Computed values

Hf<sub>3</sub>GaN (hafnium gallium nitride) in Cmcm, no. 63 by r²SCAN -> energy of formation -1.1 eV/atom